With r²SCAN+rVV10, we obtain for S-covered Al(111) at a coverage of 10.9 S atoms/nm², starting from the clean surface (0.83 nm² cell) (remark: a rebuilt layer, which a real surface needn't reach) a ⟨q<sub>Bader</sub>⟩ before modification, lifted surface Al bonded to 3 added S of 0.01 e, an avg. d(Al–Al) of intact backbonds before modification (lifted surface Al bound to 3 added S) of 2.820 Å and a mean length after the modification step of the back bonds to aluminum that remain intact, at a lifted surface aluminum atom bonded to 3 of the added sulfur atoms of 2.576 Å.